Simulation summary

At the r²SCAN level, NbS (niobium(II) sulfide) in F-43m, cubic shows an electronic DOS in a window of about ±0.2 eV centered on the Fermi energy of 1.192 states/eV per atom, a mean Fermi speed of 4.065 10⁵ m/s and a relative energy vs. the P-6m2 polymorph of 632.4 meV/atom. According to PBE, Li2IrGa in F-43m, cubic has an electronic DOS in a window of about ±0.2 eV centered on the Fermi energy of 0.299 states/eV per atom and a mean Fermi speed of 8.050 10⁵ m/s. According to PBEsol, IrPd in P-3m1, trigonal has an electronic DOS in a window of about ±0.2 eV centered on the Fermi energy of 1.256 states/eV per atom. At the revTPSS level, Sr2IrNiO6 in I4/m, tetragonal (remark: doubtful) shows an electronic DOS in a window of about ±0.2 eV centered on the Fermi energy of 0.134 states/eV per atom and a spin polarization around the Fermi energy of 8.76 %. According to PBE, SrGa2In2 in Imm2 (-2.4% biaxial strain in the (010) plane) has an electronic DOS in a window of about ±0.2 eV centered on the Fermi energy of 0.314 states/eV per atom, a strain energy of 7.124 meV/atom and an average in-plane stress (σxx + σyy)/2 (tensile > 0) of -1.829 GPa. According to PBE, Ni2InBi in Pmn21 (+1.2% uniaxial strain along [010]) has an electronic DOS in a window of about ±0.2 eV centered on the Fermi energy of 0.682 states/eV per atom, a strain energy of 0.511 meV/atom and a tension-positive uniaxial stress of 0.465 GPa. According to PBE+D3, Cd4Sn3Pb in I-42m, tetragonal has an electronic DOS in a window of about ±0.2 eV centered on the Fermi energy of 0.563 states/eV per atom. According to r²SCAN, Pd2Ni2SiGe3 in Pm (+1.5% uniaxial strain along [100]) has an electronic DOS in a window of about ±0.2 eV centered on the Fermi energy of 0.344 states/eV per atom, a strain energy of 1.726 meV/atom and a tension-positive uniaxial stress of 2.313 GPa. At the SCAN level, 1T-NbTe2 in P-3m1 shows an electronic DOS in a window of about ±0.2 eV centered on the Fermi energy of 0.608 states/eV per atom and a mean Fermi speed of 4.875 10⁵ m/s. At the r²SCAN level, hcp elemental silver shows an electronic DOS in a window of about ±0.2 eV centered on the Fermi energy of 0.277 states/eV per atom and a mean Fermi speed of 13.75 10⁵ m/s. According to PBEsol, Ti2NbTa2C5 in R3m (-1% uniaxial strain along [1-100]) has an electronic DOS in a window of about ±0.2 eV centered on the Fermi energy of 0.303 states/eV per atom, a strain energy of 1.664 meV/atom and a tension-positive uniaxial stress of -5.052 GPa. According to r2SCAN+rVV10, Hf2TiCrN4 in P2/m, monoclinic ((100) biaxial strain, ε = +1.5%) has an electronic DOS in a window of about ±0.2 eV centered on the Fermi energy of 0.425 states/eV per atom, a spin polarization around the Fermi energy of 5.66 % and a maximum local spin moment of 2.408 μ_B. At the LDA level, Mg2Co3Cu3C2 in P-4m2, tetragonal shows an electronic DOS in a window of about ±0.2 eV centered on the Fermi energy of 0.572 states/eV per atom. At the r²SCAN level, ScInAl2As4 in I4/mmm, tetragonal shows an electronic DOS in a window of about ±0.2 eV centered on the Fermi energy of 0.334 states/eV per atom. At the PBE level, CuPSe2 in R3m, rhombohedral (remark: doubtful) shows an electronic DOS in a window of about ±0.2 eV centered on the Fermi energy of 0.098 states/eV per atom. According to PW91, GaBSb2 in R3m, rhombohedral (remark: doubtful) has an electronic DOS in a window of about ±0.2 eV centered on the Fermi energy of 0.045 states/eV per atom.